First-principles data

## hydroxylated α-cristobalite SiO₂(101) (single silanols, 4.9 OH/nm²), band of the O-H stretch of weakly hydrogen-bonded OH bonded to Si (the lower in wavenumber of 2 such; 3 modes per cell) at the reacting site before the step O-H* + Si(nPr)(OMe)3 → O-Si(nPr)(OMe)2* + MeOH, A_cell = 1.6 nm²
r2SCAN+rVV10 results
remark: such values missed their lab check in r2SCAN+rVV10; rough for a hydrogen-bonded group
ν_anh (Morse estimate): 3499 cm-1

## β-Si₃N₄(0001) (NH₂: 6.0 nm⁻², NH: 6.0 nm⁻²), band of the free N-H stretch of weakly hydrogen-bonded NH2 bonded to Si (one mode per cell) at the reacting site before the step N-HfCl2(NH2)* + NH3 → N-HfCl(NH2)2* + HCl (earlier: HfCl4 binds at N-H and loses Cl as HCl, then NH3 replaces the grafted group's Cl with NH2, releasing HCl), A_cell = 1.5 nm²
r2SCAN+rVV10 results
remark: such values missed their lab check in r2SCAN+rVV10; rough for a hydrogen-bonded group
ν_anh (Morse estimate): 3390 cm-1

## hydroxylated α-Al₂O₃(0001) surface with 15.3 bridging OH groups per nm², band of the O-H stretch of weakly hydrogen-bonded OH bonded to two Al and Hf (2 modes per cell) at the reacting site before the step O-H* + (O)2HfCl2* → (O)3HfCl* + HCl (earlier: HfCl4 binds at O-H and loses Cl as HCl, then the grafted group loses Cl as HCl to another O-H), A_cell = 1.4 nm²
r2SCAN+rVV10 results
remark: such values missed their lab check in r2SCAN+rVV10; rough for a hydrogen-bonded group
ν_anh (Morse estimate): 3478 cm-1

## amorphous InGaZnO4 with 6.9 OH per nm², band of the O-H stretch of hydrogen-bonded OH bonded to Al and In (one mode per cell) at the reacting site before the step O-AlCl2* + H2O → O-AlCl(OH)* + HCl (earlier: AlCl3 monomer binds at O-H and loses Cl as HCl), 1.2 nm² cell
r2SCAN+rVV10 results
remark: such values missed their lab check in r2SCAN+rVV10; one small patch, and a learned potential made the glass; rough for a hydrogen-bonded group
ν_anh (Morse estimate): 2748 cm-1